1. Ga6MoO12 (space group C2/m): a learned potential, on a structure that the potential relaxed and DFT didn't volume by a learned potential, on a structure that it relaxed and DFT didn't 10.83 Å³ per atom, formation energy by a learned potential, on a structure that it relaxed and DFT didn't -2.144 eV per atom, energy above rivals by a learned potential, on a structure that it relaxed and DFT didn't 64 meV per atom
2. TlTm3V4O16 (space group P-4m2): r2SCAN (remark: 4f moments left out) net magnetic moment 0.0 μB/atom